Calculated properties

When Sc4O (P6_3/mmc) is calculated with GGA-PBEsol, the bulk modulus is 80 GPa.
When YNiGe (Pnma) is calculated with GGA-PBEsol, the shear modulus is 64 GPa and the Young's modulus is 162 GPa.
When NaTaTe2(20-21) (P6_3/mmc) is calculated with r2SCAN+rVV10 (remark: perhaps lowered by a distortion), the surface energy is 0.5 J/m².
When ZnTi3N2(10-10) (P6_3/mmc) is calculated with r²SCAN, the work function is 3.3 eV.
When Mn3Si2O(PO4)6 (R-3c) is calculated with r2SCAN+U, the density is 2.95 g/cm³ and the energy above competing phases is 13 meV/atom.
When BaClF (barium chlorofluoride) (Pnma) is calculated with HSE, the calculated band gap is 7.2 eV.
We ran r²SCAN on ZnGaAl2SiN5(100) (P2_1) and found that its surface energy is 2.2 J/m².
When KLiY2Ge2S6 (P2_1/m) is calculated with r2SCAN+rVV10, the density is 3.35 g/cm³, the energy above competing phases is 85 meV/atom and the cohesive energy is 4.64 eV/atom.
When the (010) surface of Cs12Ag5BiCuTa5Te24 (F222) is calculated with r2SCAN+rVV10, the surface energy is 0.2 J/m².
When the (102) surface of SrAcAlTiO6 (P42/mmc) is calculated with r²SCAN (remark: may be polar), the surface energy is 2.1 J/m².
We ran HSE on olivine-type NaLuSiO4 and found that its calculated least direct gap is 6.14 eV, its calculated band gap with spin-orbit coupling is 6.09 eV, its density is 5.40 g/cm³ and its energy above competing phases is -28 meV/atom.
We ran r2SCAN+rVV10 on Sr2CdAs2 (Cmc2_1) and found that its density is 4.68 g/cm³ and its cohesive energy is 3.27 eV/atom.
When Cu3Ni2SbO6 (C2/m) is calculated with r2SCAN+U, the net moment is 0.0 μB per atom.
We ran r²SCAN on ScCuBe3Zn(10-11) (P-6m2) and found that its surface energy is 2.0 J/m².
When Sb2Se3 (diantimony triselenide) (R-3m) is calculated with HSE06+D3, the density is 6.27 g/cm³ and the energy above competing phases is 21 meV/atom. In experiments on Sb2Se3 (orthorhombic, Pnma), the density is 5.81 g/cm³.
We ran r2SCAN+rVV10 on BaSrTeSe(21-34) (R3m) and found that its surface energy is 0.6 J/m².